{"formula": "gaseous SiF3(OCH2CF3)⁻", "case": "doublet, anion of: trifluoro(2,2,2-trifluoroethoxy)silane", "xc": "ωB97X-D3(BJ)", "remark": "the ion is at best metastable", "zero-point energy [eV]": 1.517}
{"formula": "gaseous YCp", "case": "name: (cyclopentadienyl)yttrium", "xc": "ωB97X-D3(BJ)", "remark": "a ground state's spin is unsure", "zero-point energy [eV]": 2.297}
{"formula": "gaseous Hf(NH2)3", "case": "name: triamidohafnium", "xc": "ωB97X-D3(BJ)", "zero-point energy [eV]": 1.964}
{"formula": "gaseous WH", "case": "name: tungsten monohydride", "xc": "ωB97X-D3(BJ)", "zero-point energy [eV]": 0.119, "harmonic wavenumber [cm-1]": 1917}
{"formula": "gaseous Ti(NEt2)⁻", "case": "triplet, anion of: (diethylamido)titanium", "xc": "ωB97X-D3(BJ)", "zero-point energy [eV]": 3.741}
{"formula": "gaseous Ru(EtCp)Et(CO)2", "case": "name: dicarbonyl(ethyl)(ethylcyclopentadienyl)ruthenium", "xc": "ωB97X-D3(BJ)", "zero-point energy [eV]": 6.156}
{"formula": "gaseous GaMe(OMe)⁺", "case": "singlet, cation of: methoxo(methyl)gallium", "xc": "ωB97X-D3(BJ)", "zero-point energy [eV]": 2.141}
{"formula": "gaseous TaF5(SMe2)⁻", "case": "doublet, anion of: (dimethyl sulfide)pentafluorotantalum", "xc": "ωB97X-D3(BJ)", "zero-point energy [eV]": 2.381}
{"formula": "gaseous Rh(hfac)(CO)⁺", "case": "doublet, cation of: carbonyl(hexafluoroacetylacetonato)rhodium", "xc": "ωB97X-D3(BJ)", "zero-point energy [eV]": 2.099}
{"formula": "gaseous CHFCl⁺", "case": "singlet, cation of: chlorofluoromethyl radical", "xc": "ωB97X-D3(BJ)", "zero-point energy [eV]": 0.528}
{"formula": "gaseous AlMeEt⁺", "case": "singlet, cation of: ethyl(methyl)aluminium", "xc": "ωB97X-D3(BJ)", "zero-point energy [eV]": 2.749}
{"formula": "gaseous c-C4F8⁻", "case": "doublet, anion of: octafluorocyclobutane", "xc": "ωB97X-D3(BJ)", "zero-point energy [eV]": 1.141}
{"formula": "gaseous GeFBr3⁻", "case": "doublet, anion of: tribromofluorogermane", "xc": "ωB97X-D3(BJ)", "zero-point energy [eV]": 0.113, "lowest harmonic wavenumber [cm-1]": 18, "highest harmonic wavenumber [cm-1]": 642}
{"formula": "gaseous [GaBr3]2", "case": "name: gallium tribromide dimer", "xc": "ωB97X-D3(BJ)", "zero-point energy [eV]": 0.179, "lowest harmonic wavenumber [cm-1]": 14, "highest harmonic wavenumber [cm-1]": 371}
{"formula": "gaseous Mo(C6H6)(CO)3", "case": "name: (benzene)tricarbonylmolybdenum", "xc": "ωB97X-D3(BJ)", "zero-point energy [eV]": 3.517}
{"formula": "gaseous SO(OH)⁺", "case": "singlet, cation of: hydroxooxosulfur", "xc": "ωB97X-D3(BJ)", "zero-point energy [eV]": 0.503}
{"formula": "gaseous Si2H6⁺", "case": "doublet, cation of: disilane", "xc": "ωB97X-D3(BJ)", "zero-point energy [eV]": 1.277, "lowest harmonic wavenumber [cm-1]": 118, "highest harmonic wavenumber [cm-1]": 2327}
{"formula": "gaseous AsH(OMe)", "case": "name: hydrido(methoxo)arsenic", "xc": "ωB97X-D3(BJ)", "zero-point energy [eV]": 1.333, "lowest harmonic wavenumber [cm-1]": 93, "highest harmonic wavenumber [cm-1]": 3137}
{"formula": "gaseous SbEt2", "case": "name: diethylantimony", "xc": "ωB97X-D3(BJ)", "zero-point energy [eV]": 3.561}
{"formula": "gaseous Ta(NtBu)Cl3⁻", "case": "doublet, anion of: (tert-butylimido)trichlorotantalum", "xc": "ωB97X-D3(BJ)", "zero-point energy [eV]": 3.525}
{"formula": "gaseous GaHCl⁻", "case": "singlet, anion of: chlorohydridogallium", "xc": "ωB97X-D3(BJ)", "zero-point energy [eV]": 0.138}
{"formula": "gaseous SeCl(OiPr)⁻", "case": "doublet, anion of: chloro(isopropoxo)selenium", "xc": "ωB97X-D3(BJ)", "zero-point energy [eV]": 2.681}
{"formula": "gaseous OsMe", "case": "name: methylosmium", "xc": "ωB97X-D3(BJ)", "zero-point energy [eV]": 0.901, "lowest harmonic wavenumber [cm-1]": 439, "highest harmonic wavenumber [cm-1]": 3120}
{"formula": "gaseous HfCl4(thf)⁻", "case": "doublet, anion of: tetrachloro(tetrahydrofuran)hafnium", "xc": "ωB97X-D3(BJ)", "zero-point energy [eV]": 3.367}